{"compound": "Zr3Ir2PdAl3", "space_group": "P-62m", "method": "r²SCAN", "energy of formation [eV/atom]": -0.96}